near-interfacial V_O defect with one F atom added, a-La2O3 on a-SiO2, d_int = 3.1 Å (in a-La2O3, from interface #1) by r²SCAN (remark: one site in one model; shallow levels aren't counted) => q(EF = E_VBM), a-La2O3 1 e, defect charge state with the Fermi level at the conduction band edge of amorphous La2O3 -1 e